First-principles data

AsGa2InSb2(11-20) surface [P3m1], 6.5 Å film by PBE -> ionisation energy 4.59 eV
GeSSe, atomically thin sheet by LDA (remark: doubtful) -> ionisation energy 6.24 eV
Br2ClCsGe(010) surface [Cm], 12.0 Å film by HSE06@PBE -> ionisation energy 6.26 eV
antifluorite Rb2Se [Fm-3m], (111) surface, 13.8 Å film by PBEsol -> ionisation energy 3.10 eV